| formula | space group | system | method | result |
|---|---|---|---|---|
| ordered WGe0.75Si1.25 | Amm2, #38 | neutral vacant W site (VW) (next to 6 Ge and 4 Si), 24-atom cell, chemical potentials of the pure elements | PET-OMat-S (machine-learned potential) | formation energy 2.6 eV |
| (110)-oriented CsCl-type SiCo surface | Pm-3m, #221 | 5.9 Å slab | PBE | net magnetic moment 0.0 μB/atom |